Within DFT-HSE06, substitutional silver on the magnesium site (Ag<sub>Mg</sub>) in rock-salt magnesia (charge 0, spin 1/2, about D4h symmetry, nucleus: Mg with 6 O at 2.08 to 2.10 Å, 4.22 Å from the atom with the most spin, mean of 2 alike) (remark: the isotropic part lacks core polarization) is found to have a magnesium-25 hyperfine interaction along the principal axis of weakest coupling of -1.96 MHz, a ²⁵Mg A-tensor eigenvalue ranked second by absolute value of -1.96 MHz and a largest-magnitude principal value of the ²⁵Mg hyperfine tensor of -3.39 MHz.